Simulation summary

Y8BSe4S3 in R-3m, rhombohedral
functional: DFT (r2SCAN)
absorption of a small sphere in water (400 to 700 nm): 29 μm²/μm³
absorption of a small sphere in water (700 to 1350 nm): 13 μm²/μm³

BiInSn2Te4 in I-4m2, tetragonal
functional: r2SCAN+rVV10
absorption of a small sphere in water (400 to 700 nm): 10 μm²/μm³
absorption of a small sphere in water (700 to 1350 nm): 3.0 μm²/μm³

Y4Ru7Ge6 in Im-3m, cubic
functional: DFT (r2SCAN)
absorption of a small sphere in water (400 to 700 nm): 12 μm²/μm³
absorption of a small sphere in water (700 to 1350 nm): 4.4 μm²/μm³

LiPtBe4 in F-43m, cubic
functional: DFT (r2SCAN)
absorption of a small sphere in water (400 to 700 nm): 19 μm²/μm³
absorption of a small sphere in water (700 to 1350 nm): 11 μm²/μm³

Ba2PtGa in P21/m
functional: DFT (r2SCAN)
absorption of a small sphere in water (400 to 700 nm): 27 μm²/μm³
absorption of a small sphere in water (700 to 1350 nm): 7.1 μm²/μm³

Y2PtGa10 in I4/mmm, tetragonal
functional: DFT (r2SCAN)
absorption of a small sphere in water (400 to 700 nm): 10 μm²/μm³
absorption of a small sphere in water (700 to 1350 nm): 3.6 μm²/μm³

CaPt2Ga2 in I4/mmm, tetragonal
functional: DFT (r2SCAN)
absorption of a small sphere in water (400 to 700 nm): 27 μm²/μm³
absorption of a small sphere in water (700 to 1350 nm): 4.6 μm²/μm³

PtGaAl in F-43m, cubic
functional: DFT (r2SCAN)
absorption of a small sphere in water (400 to 700 nm): 40 μm²/μm³
absorption of a small sphere in water (700 to 1350 nm): 1.5 μm²/μm³

Mg3RuRh2Sn3 in P-62m, hexagonal
functional: DFT (r2SCAN)
absorption of a small sphere in water (400 to 700 nm): 21 μm²/μm³
absorption of a small sphere in water (700 to 1350 nm): 5.9 μm²/μm³

Co7Pd in P-6m2, hexagonal
functional: DFT (r2SCAN)
absorption of a small sphere in water (400 to 700 nm): 11 μm²/μm³
absorption of a small sphere in water (700 to 1350 nm): 3.7 μm²/μm³

MnCoAs2 in P-3m1, trigonal
functional: DFT (r2SCAN)
absorption of a small sphere in water (400 to 700 nm): 18 μm²/μm³
absorption of a small sphere in water (700 to 1350 nm): 6.0 μm²/μm³

La4Ir2Sn in Cmcm, orthorhombic
functional: DFT (r2SCAN)
absorption of a small sphere in water (400 to 700 nm): 14 μm²/μm³
absorption of a small sphere in water (700 to 1350 nm): 4.9 μm²/μm³

CePd3In2 in Pnma, orthorhombic
functional: DFT (r2SCAN)
absorption of a small sphere in water (400 to 700 nm): 17 μm²/μm³
absorption of a small sphere in water (700 to 1350 nm): 5.9 μm²/μm³

Y2Ni3CuGa4 in P-4m2, tetragonal
functional: DFT (r2SCAN)
absorption of a small sphere in water (400 to 700 nm): 25 μm²/μm³
absorption of a small sphere in water (700 to 1350 nm): 5.6 μm²/μm³

La6Ge3I5 in C2/m, monoclinic
functional: r2SCAN+rVV10
absorption of a small sphere in water (400 to 700 nm): 12 μm²/μm³
absorption of a small sphere in water (700 to 1350 nm): 6.2 μm²/μm³

MgGa2Bi in P4/mmm, tetragonal
functional: DFT (r2SCAN)
absorption of a small sphere in water (400 to 700 nm): 7.5 μm²/μm³
absorption of a small sphere in water (700 to 1350 nm): 2.6 μm²/μm³

Hf5Ni2Ir in I4/mcm, tetragonal
functional: DFT (r2SCAN)
absorption of a small sphere in water (400 to 700 nm): 14 μm²/μm³
absorption of a small sphere in water (700 to 1350 nm): 4.4 μm²/μm³

LaPtAuSn2 in P21/m, monoclinic
functional: DFT (r2SCAN)
absorption of a small sphere in water (400 to 700 nm): 17 μm²/μm³
absorption of a small sphere in water (700 to 1350 nm): 7.7 μm²/μm³

Ba3AgAs4 in Immm, orthorhombic
functional: r2SCAN+rVV10
absorption of a small sphere in water (400 to 700 nm): 11 μm²/μm³
absorption of a small sphere in water (700 to 1350 nm): 3.6 μm²/μm³

RuRhZnSi in F-43m, cubic
functional: DFT (r2SCAN)
absorption of a small sphere in water (400 to 700 nm): 16 μm²/μm³
absorption of a small sphere in water (700 to 1350 nm): 9.7 μm²/μm³

ScPdPtGa in F-43m, cubic
functional: DFT (r2SCAN)
absorption of a small sphere in water (400 to 700 nm): 25 μm²/μm³
absorption of a small sphere in water (700 to 1350 nm): 5.7 μm²/μm³

MoNiPt in Imm2, orthorhombic
functional: DFT (r2SCAN)
absorption of a small sphere in water (400 to 700 nm): 7.4 μm²/μm³
absorption of a small sphere in water (700 to 1350 nm): 3.1 μm²/μm³

LaPd2Zn10 in Fmmm, orthorhombic
functional: DFT (r2SCAN)
absorption of a small sphere in water (400 to 700 nm): 18 μm²/μm³
absorption of a small sphere in water (700 to 1350 nm): 3.3 μm²/μm³

Y3AgIn2 in P-3m1, trigonal
functional: DFT (r2SCAN)
absorption of a small sphere in water (400 to 700 nm): 16 μm²/μm³
absorption of a small sphere in water (700 to 1350 nm): 4.9 μm²/μm³